Relaxed structures from a DFT study of these cases:
- a layer of atomic H on the Ru(10-11) surface; 10.6 H atoms/nm²
- subsurface interstitial H under the Ru(10-11) surface
- inward diffusion of H at the Ru(10-11) surface
- outward diffusion of H at the Ru(10-11) surface
- the transition state for diffusion of H into the Ru(10-11) surface

They can include metastable forms, forms that only their symmetry keeps from distorting, and reference structures, such as a clean host or a free molecule. Many lattices were held, and may come from another functional. Learned potentials proposed many of the starting structures, and made any amorphous part.

A slab (7 H and 60 Ru atoms), relaxed in rev-vdW-DF2 with the first 20 atoms held:
67
Lattice="8.3445 0 0 -2.6488 7.9129 0 0 0 24.1" pbc="T T F"
Ru 7.756 1.501 5.5
Ru 5.557 3.083 5.5
Ru 3.358 4.666 5.5
Ru 1.16 6.248 5.5
Ru -1.039 7.831 5.5
Ru 4.023 0.952 5.843
Ru 1.825 2.535 5.843
Ru -0.374 4.117 5.843
Ru 5.772 5.7 5.843
Ru 3.573 7.283 5.843
Ru 5.997 1.376 7.556
Ru 3.798 2.958 7.556
Ru 1.6 4.541 7.556
Ru -0.599 6.123 7.556
Ru 5.547 7.706 7.556
Ru 2.264 0.827 7.899
Ru 0.066 2.41 7.899
Ru 6.212 3.992 7.899
Ru 4.013 5.575 7.899
Ru 1.814 7.158 7.899
Ru 4.238 1.251 9.623
Ru 2.039 2.832 9.626
Ru -0.159 4.416 9.623
Ru 5.987 6 9.621
Ru 3.789 7.582 9.621
Ru 0.506 0.702 9.959
Ru 6.651 2.283 9.961
Ru 4.452 3.868 9.961
Ru 2.255 5.45 9.96
Ru 0.054 7.032 9.961
Ru 2.475 1.124 11.668
Ru 0.28 2.704 11.668
Ru 6.425 4.285 11.664
Ru 4.224 5.869 11.668
Ru 2.024 7.453 11.664
Ru 7.096 0.581 12.016
Ru 4.896 2.165 12.014
Ru 2.698 3.748 12.024
Ru 0.499 5.33 12.014
Ru -1.702 6.913 12.016
Ru 2.455 5.734 13.75
Ru 0.711 0.987 13.777
Ru 6.854 2.563 13.753
Ru 4.659 4.148 13.751
Ru 0.255 7.314 13.753
Ru 5.316 0.436 14.053
Ru 3.125 2.02 14.09
Ru 0.924 3.604 14.09
Ru -1.274 5.18 14.053
Ru 4.873 6.769 14.056
Ru 7.304 0.89 15.773
Ru 5.112 2.475 15.768
Ru 2.921 4.057 15.78
Ru 0.724 5.633 15.768
Ru -1.473 7.21 15.772
Ru 3.575 0.32 16.045
Ru -0.831 3.49 16.044
Ru 1.378 1.915 16.056
Ru 5.331 5.059 16.065
Ru 3.102 6.659 16.064
H 5.445 0.649 16.581
H -1.111 5.369 16.581
H 4.984 6.928 16.571
H 4.342 3.682 16.98
H 2.113 5.284 16.98
H 1.968 0.397 17.051
H -0.248 1.989 17.051

A slab (7 H and 60 Ru atoms), relaxed in rev-vdW-DF2 with the first 20 atoms held:
67
Lattice="8.3445 0 0 -2.6488 7.9129 0 0 0 24.1" pbc="T T F"
Ru 7.756 1.501 5.5
Ru 5.557 3.083 5.5
Ru 3.358 4.666 5.5
Ru 1.16 6.248 5.5
Ru -1.039 7.831 5.5
Ru 4.023 0.952 5.843
Ru 1.825 2.535 5.843
Ru -0.374 4.117 5.843
Ru 5.772 5.7 5.843
Ru 3.573 7.283 5.843
Ru 5.997 1.376 7.556
Ru 3.798 2.958 7.556
Ru 1.6 4.541 7.556
Ru -0.599 6.123 7.556
Ru 5.547 7.706 7.556
Ru 2.264 0.827 7.899
Ru 0.066 2.41 7.899
Ru 6.212 3.992 7.899
Ru 4.013 5.575 7.899
Ru 1.814 7.158 7.899
Ru 4.237 1.251 9.62
Ru 2.039 2.834 9.621
Ru -0.161 4.415 9.625
Ru 5.987 6 9.618
Ru 3.789 7.581 9.62
Ru 0.506 0.703 9.957
Ru 6.65 2.284 9.959
Ru 4.45 3.868 9.958
Ru 2.254 5.45 9.958
Ru 0.055 7.031 9.961
Ru 2.473 1.121 11.668
Ru 0.275 2.704 11.667
Ru 6.424 4.286 11.663
Ru 4.222 5.868 11.668
Ru 2.023 7.449 11.658
Ru 7.091 0.581 12.024
Ru 4.895 2.16 12.014
Ru 2.694 3.743 12.02
Ru 0.498 5.33 12.024
Ru -1.707 6.911 12.012
Ru 4.656 4.148 13.748
Ru 2.477 5.715 13.737
Ru 0.228 7.326 13.734
Ru 0.709 0.987 13.763
Ru 6.854 2.573 13.759
Ru 5.334 0.464 14.037
Ru 3.11 2.025 14.066
Ru 0.927 3.603 14.095
Ru -1.284 5.181 14.065
Ru 4.88 6.763 14.06
H 1.7 7.012 15.092
Ru 7.317 0.898 15.781
Ru 5.117 2.499 15.768
Ru 2.939 4.055 15.787
Ru 0.698 5.617 15.814
Ru -1.466 7.234 15.781
Ru 3.533 0.387 16.104
Ru 1.371 1.904 16.06
Ru -0.85 3.489 16.058
Ru 5.332 5.052 16.055
Ru 3.169 6.643 16.119
H 5.437 0.572 16.633
H 3.202 2.25 16.636
H -1.065 5.369 16.611
H 5.004 6.94 16.612
H 2.136 5.291 17.001
H -0.257 1.98 17.067

A slab (7 H and 60 Ru atoms), relaxed in rev-vdW-DF2 with the first 20 atoms held:
67
Lattice="8.3445 0 0 -2.6488 7.9129 0 0 0 24.1" pbc="T T F"
Ru 7.756 1.501 5.5
Ru 5.557 3.083 5.5
Ru 3.358 4.666 5.5
Ru 1.16 6.248 5.5
Ru -1.039 7.831 5.5
Ru 4.023 0.952 5.843
Ru 1.825 2.535 5.843
Ru -0.374 4.117 5.843
Ru 5.772 5.7 5.843
Ru 3.573 7.283 5.843
Ru 5.997 1.376 7.556
Ru 3.798 2.958 7.556
Ru 1.6 4.541 7.556
Ru -0.599 6.123 7.556
Ru 5.547 7.706 7.556
Ru 2.264 0.827 7.899
Ru 0.066 2.41 7.899
Ru 6.212 3.992 7.899
Ru 4.013 5.575 7.899
Ru 1.814 7.158 7.899
Ru 4.24 1.251 9.622
Ru 2.041 2.833 9.623
Ru -0.156 4.416 9.624
Ru 5.989 5.999 9.622
Ru 3.789 7.58 9.623
Ru 0.508 0.702 9.96
Ru 6.655 2.285 9.959
Ru 4.454 3.867 9.96
Ru 2.256 5.449 9.959
Ru 0.057 7.032 9.961
Ru 2.478 1.12 11.668
Ru 0.28 2.703 11.665
Ru 6.426 4.283 11.663
Ru 4.226 5.868 11.663
Ru 2.029 7.451 11.666
Ru 7.098 0.582 12.024
Ru 4.899 2.161 12.019
Ru 2.698 3.745 12.021
Ru 0.502 5.331 12.025
Ru -1.699 6.91 12.016
Ru 4.662 4.151 13.749
Ru 0.716 0.981 13.759
Ru 6.859 2.569 13.756
Ru 2.464 5.732 13.755
Ru 0.26 7.317 13.759
Ru 5.322 0.433 14.063
Ru 3.122 2.012 14.065
Ru 0.927 3.596 14.066
Ru -1.271 5.175 14.059
Ru 4.87 6.76 14.058
Ru 7.326 0.894 15.783
Ru 5.13 2.503 15.775
Ru 2.953 4.074 15.776
Ru 0.729 5.644 15.787
Ru -1.46 7.239 15.773
Ru 3.558 0.333 16.076
Ru 1.391 1.893 16.075
Ru -0.845 3.492 16.069
Ru 5.316 5.06 16.055
Ru 3.137 6.634 16.071
H 5.522 0.707 16.521
H 1.153 3.909 16.533
H 3.298 2.252 16.571
H -1.102 5.392 16.56
H 5.013 6.982 16.562
H -0.282 1.93 17.074
H 1.472 6.668 17.079

A slab (7 H and 60 Ru atoms), relaxed in rev-vdW-DF2 with the first 20 atoms held:
67
Lattice="8.3445 0 0 -2.6488 7.9129 0 0 0 24.1" pbc="T T F"
Ru 7.756 1.501 5.5
Ru 5.557 3.083 5.5
Ru 3.358 4.666 5.5
Ru 1.16 6.248 5.5
Ru -1.039 7.831 5.5
Ru 4.023 0.952 5.843
Ru 1.825 2.535 5.843
Ru -0.374 4.117 5.843
Ru 5.772 5.7 5.843
Ru 3.573 7.283 5.843
Ru 5.997 1.376 7.556
Ru 3.798 2.958 7.556
Ru 1.6 4.541 7.556
Ru -0.599 6.123 7.556
Ru 5.547 7.706 7.556
Ru 2.264 0.827 7.899
Ru 0.066 2.41 7.899
Ru 6.212 3.992 7.899
Ru 4.013 5.575 7.899
Ru 1.814 7.158 7.899
Ru 4.237 1.252 9.62
Ru 2.04 2.834 9.622
Ru -0.16 4.415 9.625
Ru 5.987 6 9.619
Ru 3.79 7.582 9.62
Ru 0.506 0.703 9.957
Ru 6.65 2.284 9.959
Ru 4.451 3.868 9.959
Ru 2.254 5.45 9.958
Ru 0.055 7.031 9.961
Ru 2.473 1.12 11.669
Ru 0.276 2.703 11.667
Ru 6.424 4.285 11.664
Ru 4.222 5.868 11.669
Ru 2.023 7.448 11.66
Ru 7.091 0.581 12.025
Ru 4.895 2.159 12.015
Ru 2.696 3.744 12.021
Ru 0.497 5.328 12.024
Ru -1.707 6.911 12.013
Ru 4.657 4.146 13.75
Ru 2.476 5.715 13.737
Ru 0.229 7.324 13.736
Ru 0.708 0.985 13.765
Ru 6.856 2.572 13.76
Ru 5.334 0.463 14.039
Ru 3.112 2.022 14.067
Ru 0.928 3.602 14.096
Ru -1.283 5.18 14.067
Ru 4.88 6.762 14.061
H 1.701 7.011 15.087
Ru 7.317 0.897 15.781
Ru 5.12 2.501 15.769
Ru 2.94 4.051 15.788
Ru 0.699 5.615 15.816
Ru -1.467 7.23 15.782
Ru 3.535 0.388 16.108
Ru 1.371 1.901 16.06
Ru -0.847 3.489 16.058
Ru 5.333 5.052 16.057
Ru 3.17 6.642 16.122
H 3.208 2.244 16.639
H -1.066 5.36 16.615
H 4.995 6.916 16.626
H 5.402 0.523 16.668
H 2.136 5.285 17.002
H -0.254 1.975 17.068

A slab (7 H and 60 Ru atoms), relaxed in rev-vdW-DF2 with the first 20 atoms held:
67
Lattice="8.3445 0 0 -2.6488 7.9129 0 0 0 24.1" pbc="T T F"
Ru 7.756 1.501 5.5
Ru 5.557 3.083 5.5
Ru 3.358 4.666 5.5
Ru 1.16 6.248 5.5
Ru -1.039 7.831 5.5
Ru 4.023 0.952 5.843
Ru 1.825 2.535 5.843
Ru -0.374 4.117 5.843
Ru 5.772 5.7 5.843
Ru 3.573 7.283 5.843
Ru 5.997 1.376 7.556
Ru 3.798 2.958 7.556
Ru 1.6 4.541 7.556
Ru -0.599 6.123 7.556
Ru 5.547 7.706 7.556
Ru 2.264 0.827 7.899
Ru 0.066 2.41 7.899
Ru 6.212 3.992 7.899
Ru 4.013 5.575 7.899
Ru 1.814 7.158 7.899
Ru 4.238 1.25 9.62
Ru 2.039 2.832 9.622
Ru -0.159 4.416 9.625
Ru 5.987 5.999 9.622
Ru 3.788 7.581 9.62
Ru 0.505 0.702 9.96
Ru 6.651 2.284 9.959
Ru 4.452 3.866 9.96
Ru 2.254 5.45 9.961
Ru 0.055 7.03 9.96
Ru 2.475 1.12 11.665
Ru 0.278 2.704 11.665
Ru 6.425 4.285 11.668
Ru 4.226 5.869 11.663
Ru 2.025 7.45 11.668
Ru 7.094 0.581 12.02
Ru 4.896 2.161 12.013
Ru 2.698 3.748 12.018
Ru 0.498 5.329 12.025
Ru -1.7 6.91 12.016
Ru 4.657 4.142 13.742
Ru 0.707 0.979 13.755
Ru 6.853 2.566 13.762
Ru 2.456 5.73 13.751
Ru 0.255 7.314 13.754
Ru 5.321 0.436 14.057
Ru 3.12 2.019 14.058
Ru 0.926 3.601 14.09
Ru -1.278 5.177 14.09
Ru 4.872 6.759 14.055
Ru 7.317 0.883 15.769
Ru 5.114 2.486 15.758
Ru 2.924 4.055 15.764
Ru 0.731 5.642 15.782
Ru -1.473 7.226 15.767
Ru 1.373 1.909 16.049
Ru 3.56 0.336 16.07
Ru -0.82 3.481 16.063
Ru 5.308 5.066 16.066
Ru 3.136 6.642 16.066
H 5.431 0.591 16.577
H 3.24 2.224 16.586
H 5.014 6.947 16.594
H 2.151 5.263 16.978
H -0.086 6.86 16.975
H -0.249 1.957 17.067
H 6.609 4.548 17.166
